Computed values

crystal & space group & theory & result \\
\hline
KHgInCl6 & P-31c & r²SCAN+rVV10 & average K Bader charge 0.87 e; average Hg Bader charge 0.98 e; average In Bader charge 1.76 e; average Cl Bader charge -0.60 e \\
Co3GaAl2 & P4/mmm & DFT-r2SCAN & average Co Bader charge -1.43 e; average Ga Bader charge 0.26 e; average Al Bader charge 2.02 e \\
TaCrZn & R$\bar{3}$m & DFT-r2SCAN & average Ta Bader charge 0.59 e; average Cr Bader charge -0.15 e; average Zn Bader charge -0.45 e \\
NH$_4$ZrSnF$_7$ & Pmna & DFT-r2SCAN & average N Bader charge -1.16 e; average H Bader charge 0.51 e; average Zr Bader charge 2.90 e; average Sn Bader charge 1.62 e; average F Bader charge -0.77 e \\
ordered Sn$_{0.25}$Ge$_{0.75}$ & P$\bar{4}$m2 & DFT-r2SCAN & average Sn Bader charge 0.34 e; average Ge Bader charge -0.11 e \\
NaCaGeO3(OH) & P21 & DFT-r2SCAN & average Na Bader charge 0.88 e; average Ca Bader charge 1.63 e; average Ge Bader charge 2.41 e; average O Bader charge -1.39 e; average H Bader charge 0.62 e \\
Ni12IrZn3 & P4/mmm & DFT-r2SCAN & average Ni Bader charge -0.04 e; average Ir Bader charge -0.50 e; average Zn Bader charge 0.31 e \\
Fr$_2$PbS$_3$ & C2/m & r²SCAN+rVV10 & average Fr Bader charge 0.83 e; average Pb Bader charge 1.17 e; average S Bader charge -0.94 e \\
triiron aluminide (Fe$_3$Al) & I4/mmm & DFT-r2SCAN & average Fe Bader charge -0.49 e; average Al Bader charge 1.46 e \\
BaIn$_2$Sn$_9$ & R$\bar{3}$m & DFT-r2SCAN & average Ba Bader charge 1.31 e; average In Bader charge 0.19 e; average Sn Bader charge -0.19 e \\
P3N3Cl3F3 & Cmc21 & r²SCAN+rVV10 & average P Bader charge 3.60 e; average N Bader charge -2.14 e; average Cl Bader charge -0.63 e; average F Bader charge -0.83 e \\
Y$_4$Mg$_3$Fe$_2$ & P2/m & DFT-r2SCAN & average Y Bader charge 1.17 e; average Mg Bader charge -0.11 e; average Fe Bader charge -2.18 e \\
RbLaNb$_2$O$_7$ & Imma & DFT-r2SCAN & average Rb Bader charge 0.90 e; average La Bader charge 2.18 e; average Nb Bader charge 2.83 e; average O Bader charge -1.25 e \\
BaRhAl$_4$Si$_2$ & P4/mmm & DFT-r2SCAN & average Ba Bader charge 1.12 e; average Rh Bader charge -4.17 e; average Al Bader charge 1.67 e; average Si Bader charge -1.82 e \\
ScMg$_2$Pd$_3$ & Cmmm & DFT-r2SCAN & average Sc Bader charge 1.61 e; average Mg Bader charge 1.58 e; average Pd Bader charge -1.59 e \\
Th$_3$AuC & Cmcm & DFT-r2SCAN & average Th Bader charge 1.32 e; average Au Bader charge -1.86 e; average C Bader charge -2.11 e \\
Hf$_3$CoBi & P2$_1$/m & DFT-r2SCAN & average Hf Bader charge 1.05 e; average Co Bader charge -1.63 e; average Bi Bader charge -1.53 e \\
Pt$_{12}$CuSn$_3$ & P4/mmm & DFT-r2SCAN & average Pt Bader charge -0.35 e; average Cu Bader charge 0.48 e; average Sn Bader charge 1.25 e \\
C$_{30}$H$_{24}$N$_{10}$O$_2$ & P$\bar{1}$ & r²SCAN+rVV10 & average C Bader charge 0.31 e; average H Bader charge 0.16 e; average O Bader charge -1.23 e; average N Bader charge -1.08 e \\
SrZnPuO$_5$ & C2/c & r²SCAN+U & average Sr Bader charge 1.66 e; average Zn Bader charge 1.34 e; average Pu Bader charge 2.70 e; average O Bader charge -1.14 e \\
CaPd$_5$Bi$_2$ & I4/mmm & DFT-r2SCAN & average Ca Bader charge 1.37 e; average Pd Bader charge -0.43 e; average Bi Bader charge 0.40 e \\
C$_6$H$_{16}$Cl$_2$N$_2$O$_3$ & P2$_1$ & r²SCAN+rVV10 & average C Bader charge 0.40 e; average H Bader charge 0.31 e; average O Bader charge -1.19 e; average N Bader charge -1.14 e; average Cl Bader charge -0.75 e \\
TiNiZn & Cmcm & DFT-r2SCAN & average Ti Bader charge 1.39 e; average Ni Bader charge -1.13 e; average Zn Bader charge -0.26 e \\
Rh2IrInB & P4/mmm & DFT-r2SCAN & average Rh Bader charge -0.23 e; average Ir Bader charge -0.55 e; average In Bader charge 0.95 e; average B Bader charge 0.05 e \\